According to HSE06+D3, C10H4F2O2S (Pnma) has an incompressibility of 12 GPa.
At the r2SCAN+SOC level, Rb3K2HgSb2 (R-3m) shows a mean atomic volume of 42 Å^3/atom.
At the GGA-PBEsol level, Pt6Mn5Al (C2/m) (remark: not the ground state) shows an Al-site bond length averaged over the 12 nearest neighbours of 2.749 Å.
At the HSEsol level, KLaSiSe2S2 (P21) shows a calculated band gap of 3.4 eV.
At the GGA-PBEsol level, Mg2Cd3AuCu2 (C222) shows an E_form of -0.1 eV per atom.
At the PET-MAD-S 1.6 (machine-learned potential) level, Al5SeP4 (R-3m) shows a wavenumber of the lowest-lying optical phonon at the Brillouin zone centre (negative if imaginary) of 29.81 cm^-1.
At the HSE06+D3(BJ) level, C8H7BrO2 (P-1) (+2% biaxial strain in the (001) plane) shows a calculated band gap of 3.5 eV.
At the GGA-PBEsol level, As3InS6 (Cmc21) shows a directionally averaged hole effective mass (harmonic mean) of 0.904 m0.